Simulation summary

Ni$_4$In$_5$Sn$_3$ (P$\bar{4}$3m) by OFR2 (remark: doubtful) => energy relative to the composition-weighted average of NiSn$_2$ and NiIn$_2$ in their Fm$\bar{3}$m forms -25.14 meV/atom